DFT results

* C₃Ta₂Ti (101̄0) surface (P3̄m1, trigonal), 5.4 Å thick film: DFT-PBEsol surface energy 4.2 J/m²
* Pt2S2SeTe (Cm), (010) surface, 3.8 Å film: DFT (LDA) ionization potential 5.0 eV
* HLaS (P4/nmm, tetragonal): revPBE+D3(BJ) (remark: doubtful: it includes the strain energy of another functional's geometry) energy of formation -1.8 eV per atom
* In₂SSe₂, Pb-on-In substitution (next to 1 S and 3 Se) in a sheet, x_Pb = 25%: vdW-DF-cx (remark: doubtful) work function 6.0 eV